Simulation summary

| Compound | Space group | Method | Remark | Mixing energy relative to CaIn<sub>2</sub>Te<sub>4</sub> and CaIn<sub>2</sub>S<sub>4</sub> in the I422 structure [meV atom⁻¹] |
|---|---|---|---|---|
| CaIn<sub>2</sub>TeS<sub>3</sub> | C2, no. 5 | HSE06 hybrid DFT | doubtful: the cell and its end members may not have kept one structure | 23.63 |